Calculated properties

6H-Ba$_3$LuIr$_2$O$_9$ by r2SCAN => resistivity–mean free path product along the worst axis 133 ×10⁻¹⁶ Ω m², degree of transport spin polarisation -61 %
BaCo$_2$GeAs in No. 107 by r2SCAN => Bader volume averaged over Ba sites 26.1 Å³, Bader volume averaged over Co sites 13.9 Å³, Bader volume averaged over Ge sites 22.6 Å³, Bader volume averaged over As sites 23.2 Å³
K$_3$Ti(O$_2$)$_2$F$_3$ in No. 63 by r2SCAN => computed E$_{gap}$ 3.09 eV
Zr$_3$Ni$_2$PtAl$_3$ in No. 189 by r2SCAN => computed electronic band gap E$_g$ with SOC included 0.00 eV
LuCm(PO$_4$)$_2$ in No. 119 by r2SCAN => minimum phosphorus–oxygen bond distance d$_{min}$ 1.54 Å, minimum lutetium–oxygen bond distance d$_{min}$ 2.32 Å, nearest-neighbour distance d(Cm–O) 2.35 Å
Cs4Tc6Se13 in C2/c by r2SCAN+rVV10 => hole effective mass along [101] 1.3 m_0, effective mass of holes at an angle of 18° to [10−1] 2.6 m_0, b-axis hole effective mass 7.9 m_0
marcasite-type MnSb$_2$ in No. 58 by r2SCAN => bulk modulus B$_0$ 54 GPa
Tb$_3$Ni$_6$Al$_2$ in No. 229 by r2SCAN => R(450 nm) 51 %, R(550 nm) 65 %, R(633 nm) 71 %, R(650 nm) 69 %
C$_7$H$_6$N$_2$ in No. 4 by HSE06 => computed minimum vertical gap between the valence and conduction bands 4.39 eV, computed electronic band gap E$_g$ with SOC included 4.23 eV
Sr$_3$PtZn$_3$ in No. 12 by r2SCAN => density of states at the Fermi level 0.62 per eV per atom
RbAgMnCl$_4$ in No. 11 by HSE06 => computed E$_{gap}$ 4.42 eV
LaZn$_7$ in No. 71 by r2SCAN => Bader volume averaged over La sites 23.0 Å³, Bader volume averaged over Zn sites 16.7 Å³
PrPdGa in No. 62 by r2SCAN => density of states at the Fermi level 0.58 per eV per atom
Ca$_2$Pd$_3$Al$_9$ in No. 63 by r2SCAN => mean imaginary part of the interband dielectric function from 800 to 2500 nm 21
Cs$_2$PaBr$_6$ in No. 225 by r2SCAN+rVV10 => electron density-of-states effective mass 7.3 m_0, conduction band effective density of states N$_c$ at 300 K 5e+20 cm^-3, energy distance to the next-lowest conduction band with the same spin orientation 0.00 eV, energy of the opposite-spin conduction band minimum above the CBM 0.49 eV, density of states effective mass of holes 23 m_0, effective valence band density of states (300 K) 2.7e+21 cm^-3
Fe$_{14}$NiIr in No. 65 by r2SCAN => density of states at the Fermi level 0.48 per eV per atom